Calculated properties

| compound | space group | case | method | work function [eV] |
|---|---|---|---|---|
| MnP-type WP | Pnma | (010) surface, 6.5 Å film | r²SCAN | 4.6 |
| tetragonal HfPd2Cu (100) surface | I4/mmm, No. 139 | slab thickness = 9.8 Å | PBEsol | 4.3 |